Compound, Case, Method, Remark, "log10 of the reactive sticking probability at 300 °C, assuming no blocking by the layer"
reaction IrCp(CO)2* → IrCp(CO)* + CO* on Ir(111) precovered with 5.6 CO per nm², supercell area of 1.61 nm², harmonic transition-state theory on optB88-vdW//rev-vdW-DF2, "the same calculation in rev-vdW-DF2 missed its lab check on clean surfaces' barriers; may be too fast, as any rise to the separated fragments isn't counted", 0.0